DFT results

compound; space group; functional; La–Al nearest-neighbor distance [Å]; NN La–La separation [Å]; La–Sn nearest-neighbor distance [Å]
La14AlSn intermetallic; No. 123; DFT (r2SCAN); 3.56; 3.58; 3.60